[hybrid DFT (HSE06)] WMn2Ga (P4/mmm, tetragonal), (110) surface, 4.2 Å film (remark: doubtful): electron work function = 4.7 eV
[hybrid DFT (HSE06)] CaCuPtGe2 (I-4m2, tetragonal), (100) surface, 4.2 Å film: electron work function = 3.8 eV
[DFT-LDA] PdNiZnIn (F-43m), (110) surface, 8.7 Å film: electron work function = 4.7 eV
[DFT (PBEsol)] CaHf2Ir2 (I4/mmm, tetragonal), (100) surface, 8.8 Å film: electron work function = 3.5 eV
[DFT (r2SCAN)] Ag2MoBr6 (R-3, rhombohedral), atomically thin sheet, 2 layers: electron work function = 6.4 eV
[DFT (PBEsol)] Y3Pd3Ag2 (P63/mcm, hexagonal), (10-11) surface, 8.8 Å film: electron work function = 3.6 eV
[r2SCAN+SOC] PdAuAg4 (C2/m, monoclinic), (100) surface, 17.0 Å film: electron work function = 4.2 eV
[DFT (PBEsol)] Sc2Au2Zn3 (C2/m, monoclinic), (100) surface, 13.2 Å film: electron work function = 3.8 eV
[MVS] CaLaInGa (F-43m, cubic), (110) surface, 5.3 Å film: electron work function = 3.2 eV
[DFT (PBEsol)] LaRhSi (P213, cubic), (001) surface, 12.7 Å film: electron work function = 3.3 eV
[DFT (PBEsol)] GdPt2Si2 (P4/nmm, tetragonal), (100) surface, 4.2 Å film: electron work function = 4.3 eV
[hybrid DFT (HSE06)] Y4Ag3Zn (P4/mmm, tetragonal), (110) surface, 12.6 Å film: electron work function = 3.3 eV
[DFT (r2SCAN)] Au3Sn2Bi (P21/m), (010) surface, 6.3 Å film: electron work function = 4.5 eV
[DFT (PBEsol)] Pd6Cu2Ge (P-62m), (10-10) surface, 12.5 Å film: electron work function = 4.9 eV
[rev-vdW-DF2] Ti5O2, (001) surface slab, about 8 Å thick, with Zr for the outermost Ti: electron work function = 3.1 eV
[DFT-LDA] RuNi4 (I4/m, tetragonal), (110) surface, 7.9 Å film: electron work function = 4.6 eV
[DFT (PBEsol)] TaRh (Pmma), (100) surface, 20.4 Å film: electron work function = 4.5 eV
[hybrid DFT (HSE06)] FePd5, (010) surface slab, about 11 Å thick, with Cu for the outermost Pd: electron work function = 4.1 eV
[r2SCAN+SOC] Hf3P (Cmcm), (010) surface, 10.2 Å film: electron work function = 4.0 eV
[DFT-LDA] ZrTe2 (R-3m), sheet, 1 layer (remark: doubtful): electron work function = 5.1 eV
[DFT (PBEsol)] VCoSi (R-3m), (11-20) surface, 5.6 Å film: electron work function = 4.5 eV
[DFT (PBEsol)] ScMnGe (P-62m, hexagonal), (10-10) surface, 5.6 Å film: electron work function = 3.4 eV
[r2SCAN+SOC] Fr2NbBr6 (Fm-3m), (111) surface, 12.4 Å film: electron work function = 4.0 eV
[hybrid DFT (HSE06)] MgNbCo2 (Fm-3m, cubic), (110) surface, 10.6 Å film (remark: doubtful): electron work function = 4.3 eV